According to revPBE, face-centered cubic Pd (-3% biaxial strain in the (110) plane, other dimensions held) has a near-Fermi-level density of states (DOS, window half-width ≈ 0.2 eV) of 1.934 states/eV per atom and an average Fermi velocity of 3.214 10⁵ m/s.

At the PBE+D3(BJ) level, B4N3Sb (space group P-6m2) shows a density of 3.367 g cm⁻³, an average nearest-neighbor distance of 1.726 angstrom, an a-axis lattice constant of 2.990 angstrom, a length of lattice vector c of 13.19 angstrom and a ⟨d⟩ from the Sb site to its 3 NNs of 1.726 angstrom.

According to SevenNet-0 (machine-learned potential), SnSiC2 (space group R3m) has a bulk modulus of 186 GPa.

According to MACE-MPA-0 (machine-learned potential), AgCuBi2 (space group Immm) (remark: without LO-TO splitting) has a highest optical phonon frequency at Γ of 152 1/cm.

At the GGA-PBE level, Cu2GaAlO4 (space group P-3m1) (remark: doubtful) shows a harmonic average of the effective mass of holes over crystal directions of 4.285 m_0.

According to GGA-PBE, Sc2Zn2CP2 (space group P-6m2) has an a-axis lattice constant of 3.809 angstrom, a length of lattice vector c of 9.565 angstrom, a density of 4.070 g cm⁻³, an average nearest-neighbor distance of 2.262 angstrom, a minimum first-shell coordination distance d_min of Sc of 2.199 angstrom and a longest Sc–X distance (X = first-shell neighbor) of 2.802 angstrom.

According to GGA-PBE, a two-dimensional crystal of Bi2Sb4Te9 (+2% biaxial strain in its plane) has a harmonic average of the effective mass of holes over crystal directions of 0.954 m_0, an energy relative to the unstrained structure of 5.559 meV per atom and an average in-plane stress (tensile positive) of 1.312 N/m.

At the MACE-MPA-0+D3(BJ) (machine-learned potential) level, Cu2GaBS4 (space group I-4) shows an elastic stiffness c44 of 52.60 GPa, a polycrystalline Poisson's ratio ν (Hill average) of 0.322, a longitudinal wave velocity of the polycrystalline aggregate of 5.914 km/s, a polycrystalline transverse sound velocity of 3.028 km/s and a θ_D from elastic constants of 400.8 K.

At the GGA-PBE level, Fe3TlSe3 (space group P63/m) (on the lattice of Fe3TlTe3) shows an average nearest-neighbor distance of 2.608 angstrom and a ⟨d⟩ from the Se site to its 4 NNs of 2.475 angstrom.

At the r2SCAN+rVV10 level, Al4TeSeS2 (space group P3m1) shows a calculated bandgap energy of 0.5 eV.

According to GGA-PBEsol, a two-dimensional crystal of GeSe (+1.6% uniaxial strain along a shortest lattice vector) has an a-axis lattice constant of 4.002 angstrom, a b-axis length of 4.014 angstrom, an average nearest-neighbor distance of 2.503 angstrom, an out-of-plane distance between the outermost atoms of 2.652 angstrom, a minimum first-shell coordination distance d_min of Ge of 2.503 angstrom and a longest Ge–X distance (X = first-shell neighbor) of 2.998 angstrom.

According to revPBE, In6GaSb7 (space group R3m) (-0.8% biaxial strain in the (0001) plane) (remark: doubtful) has a near-Fermi-level density of states (DOS, window half-width ≈ 0.4 eV) of 0.039 states/eV per atom.